Calculated properties

| Compound | Space group | System | Theory | Remark | γ_surf [J m⁻²] |
|---|---|---|---|---|---|
| Hg2Zn3S4Se | Imm2 | (010) surface, 4.0 Å film | PBEsol | - | 0.29 |
| ordered Mg₀.₂Cd₀.₂Zn₀.₆Se | Imm2 | (100) face, 8.2-Å-thick slab | PET-OMat-S (machine-learned potential) | - | 0.31 |
| cobalt antimony sulfide | P2₁3 | (001) face, 11.7-Å-thick slab | SevenNet-l3i5 (machine-learned potential) | - | 0.58 |
| wurtzite lithium iodide | - | (101̄0) face, 7.9-Å-thick slab | TPSS | doubtful: it includes the strain energy of another functional's geometry | 0.10 |
| MgCdSe2 | R3m | (11-20) surface, 10.8 Å film | PET-MAD-S 1.6 (machine-learned potential) | - | 0.46 |
| RuIr | P4/mmm | (110) face, 7.6-Å-thick slab | r2SCAN | doubtful: it includes the strain energy of another functional's geometry | 3.27 |
| IrAl₃ | P6₃/mmc | (112̄0) face, 10.7-Å-thick slab | PET-OMAD-S (machine-learned potential) | - | 1.35 |
| Ga₃AsSb₂ | P3m1 | (112̄0) face, 8.6-Å-thick slab | PET-MAD-S 1.6 (machine-learned potential) | - | 0.55 |
| rubidium fluoride | Fm3̄m | (001) face, 13.7-Å-thick slab | PBE | - | 0.16 |
| InAl3 | P63/mmc | (0001) surface, 10.3 Å film | RPBE | doubtful: it includes the strain energy of another functional's geometry | 0.50 |
| CSi7 | Cm | (010) surface, 7.3 Å film | PET-OMat-S (machine-learned potential) | - | 1.21 |
| B20 NiSi | P213 | (001) surface, 8.9 Å film | PBEsol | - | 1.09 |